First-principles data

r2SCAN with half a core hole run on amorphous In-Ga-O with In:Ga = 1:1, O atom (of a hydroxyl; neighbours Ga at 1.96 Å (which has 5 O), In at 2.09 Å (6 O); H at 1.008 Å; 1.01 Å from the defect) at interstitial H (charge +1; as a hydroxyl; nearest metals Ga at 2.5 Å, Ga at 2.7 Å, In at 2.7 Å, In at 2.7 Å and Ga at 2.8 Å), 1 eV broadening, energy scale calibrated to ZnO's measured peak (remark: such values missed their lab check; a learned potential made the glass) finished: O K-edge absorption threshold (taken at a cross-section of 0.25 Mb) = 533.25 eV, centre of gravity of the oxygen K-edge X-ray absorption spectrum over 528–548 eV = 540.34 eV, E_peak (O K-edge XAS, peak 1 of 2) = 535.1 eV, O K-edge absorption peak energy (2nd of 2 peaks) = 541.1 eV